First-principles data

monoclinic InGa2SbAs2 (Cm) by PBEsol => enthalpy of formation -0.20 eV per atom
Ni2TaPO7 (Cm) by r2SCAN (remark: not the ground state) => enthalpy of formation -2.13 eV per atom
rhombohedral BaAgF6 (R-3m) by r2SCAN => enthalpy of formation -2.23 eV per atom
MgIrCuAl (F-43m) by r2SCAN => enthalpy of formation -0.48 eV per atom
orthorhombic WTa2Ru5 (Fmm2) by PBEsol => enthalpy of formation -0.12 eV per atom
tetragonal Ca3SbBr2Cl (P4/mmm) by PBEsol => enthalpy of formation -1.84 eV per atom
tetragonal NiGa2Se4 (I-42m) by LDA (remark: doubtful: it includes the strain energy of another functional's geometry) => enthalpy of formation -0.38 eV per atom
tetragonal MnCo5Pd2 (I4/mmm) by HSE06 => enthalpy of formation -0.33 eV per atom
rhombohedral Zr2V3Cr (R-3m) by MACE-MPA-0 (machine-learned potential) (remark: doubtful: it relaxed to a cell whose proportions differ from the given one's by over 8%) => enthalpy of formation 0.01 eV per atom
LaCeIr2Ga6 (Amm2) by r2SCAN => enthalpy of formation -0.71 eV per atom
orthorhombic Ca3GeO (Imma) by r2SCAN => enthalpy of formation -1.74 eV per atom
monoclinic Zn3HgSSeTe2 (Cm) by MS2 (remark: doubtful: it includes the strain energy of another functional's geometry) => enthalpy of formation -0.42 eV per atom
rhombohedral CaCdO2 (R-3m) by SCAN (remark: doubtful: it includes the strain energy of another functional's geometry) => enthalpy of formation -2.29 eV per atom
orthorhombic In5NAs4 (Imm2) by LDA (remark: doubtful: it includes the strain energy of another functional's geometry) => enthalpy of formation -0.16 eV per atom
Ta2TiGeSi5 (C2) by PET-OMat-S (machine-learned potential) => enthalpy of formation -0.45 eV per atom
Au4Pb4Bi3Sb (P-43m) by PET-OMAD-S (machine-learned potential) => enthalpy of formation -0.04 eV per atom
tetragonal SrLaNb2O6 (I-42m) by MACE-MPA-0 (machine-learned potential) => enthalpy of formation -2.92 eV per atom
ScTi2N2 (Immm) by HSE06 (remark: doubtful: it includes the strain energy of another functional's geometry) => enthalpy of formation -1.64 eV per atom
tetragonal Sr2CdMoO6 (I4/m) by r²SCAN+D3(BJ) => enthalpy of formation -2.54 eV per atom
monoclinic Y6Zn4AlGa (C2/m) by vdW-DF-cx (remark: doubtful: it includes the strain energy of another functional's geometry) => enthalpy of formation -0.46 eV per atom
orthorhombic CoNi2IrAl4 (Pmmm) by PBEsol => enthalpy of formation -0.71 eV per atom
rhombohedral In6NP4As (R3) by r²SCAN+rVV10 => enthalpy of formation -0.26 eV per atom
tetragonal YIr2Sn (I4/mmm) by HSE06 => enthalpy of formation -0.69 eV per atom
tetragonal Pt3ZnGa2 (P4/mmm) by PBEsol => enthalpy of formation -0.53 eV per atom